Computed values

At the PBEsol level, gallium aluminum phosphide (Ga2AlP3) (space group P63mc, no. 186) shows a theoretical density of 3.549 g cm⁻³, a nearest-neighbor distance averaged over all atoms of 2.357 angstrom, a lattice parameter a of 3.842 angstrom, a unit-cell edge length c of 18.98 angstrom and an average distance from the P site to its 4 nearest neighbors of 2.360 angstrom.